formula	symmetry	case	method	DOS within ~0.2 eV of E_F [states/eV per atom]	strain energy per atom [meV per atom]	average in-plane normal stress (+ tensile, − compressive) [GPa]
Sr2TiRuO6	P4/mmm	-0.75% biaxial strain in the (001) plane	PBEsol	0.333	1.913	-3.254